Simulation summary

Calculations on the (0 1 0) face of WMoGeSi₃ [Amm2] (9.1 Å thick film) with RPBE (remark: doubtful: it includes the strain energy of another functional's geometry) yield a surface energy γ of 1.94 J m⁻².

Calculations on the (0 0 1) face of rocksalt lutetium monosulfide (13.3 Å thick film) with GGA-PBE (remark: doubtful: it includes the strain energy of another functional's geometry) yield a surface energy γ of 0.47 J m⁻².

With SevenNet-l3i5 (machine-learned potential), we obtain for the (1 0 0) face of RhNiAs [P4/nmm] (5.3 Å thick film) a surface energy γ of 1.19 J m⁻².

Calculations on the (010) surface of Ag2CuAl [Cm] (8.9 Å film) with LDA (remark: doubtful: it includes the strain energy of another functional's geometry) yield a surface energy γ of 1.68 J m⁻².

Calculations on the (10-10) surface of K2Sb2HfS6 [P-3] (17.6 Å film) with MACE-MPA-0 (machine-learned potential) yield a surface energy γ of 0.32 J m⁻².

Calculations on the (110) surface of AlN [F-43m] (15.6 Å film) with SevenNet-l3i5+D3(BJ) (machine-learned potential) yield a surface energy γ of 2.74 J m⁻².

With GGA-PBEsol, we obtain for the (101̄0) face of hafnium nitride [P6₃/mmc] (8.1 Å thick film) a surface energy γ of 2.43 J m⁻².

With PET-OMAD-S (machine-learned potential), we obtain for the (010) surface of Na2Ag3Cl5 [C2/m] (3.9 Å film) a surface energy γ of 0.21 J m⁻².

With GGA-PBE, we obtain for the (010) surface of Lu2In3N5 [Immm] (9.5 Å film) a surface energy γ of 0.85 J m⁻².

Calculations on the (1 0 0) face of YMnAl [P4/nmm] (8.4 Å thick film) with LDA (remark: doubtful: it includes the strain energy of another functional's geometry) yield a surface energy γ of 1.63 J m⁻².

With SevenNet-0 (machine-learned potential), we obtain for the (101̄0) face of Ta₂NbC₃ [P3̄m1] (8.2 Å thick film) a surface energy γ of 3.12 J m⁻².

With GGA-PBE, we obtain for the (0 1 0) face of InGa₂Sb₃ [Imm2] (20.2 Å thick film) a surface energy γ of 0.43 J m⁻².

With GGA-PBEsol, we obtain for the (112̄0) face of Ge₃C [R3m] (3.7 Å thick film) (remark: doubtful: it includes the strain energy of another functional's geometry) a surface energy γ of 0.55 J m⁻².

Calculations on the (1 1 0) face of H₄NBr phase IV (11.2 Å thick film) with PBE+D3 yield a surface energy γ of 0.31 J m⁻².

With PET-OMat-S (machine-learned potential), we obtain for the (1 0 0) face of Hf₄AuZn [C2/m] (22.7 Å thick film) a surface energy γ of 2.15 J m⁻².

Calculations on the (101̄0) face of Nb₂CN [R3̄m] (4.5 Å thick film) with PET-OMat-S (machine-learned potential) yield a surface energy γ of 2.53 J m⁻².